## gaseous Cu(hfac)(NH2)2, hfac: hexafluoroacetylacetonate
ωB97X-D3(BJ) results
dipole moment: 0.43 D